Compound & System & Method & Net spin on the atom (in its Voronoi cell) [electrons] \\
\hline
diamond cubic silicon & $\mathrm{Al_{Si}}$-$\mathrm{N_{Si}}$, charge -1, spin 1/2, about Cs symmetry, nucleus: Si with 4 Si at 2.35 to 2.36 Å, 3.75 Å from the atom with the most spin, mean of 2 alike & PBEsol on HSE06 geometries & 0.035 \\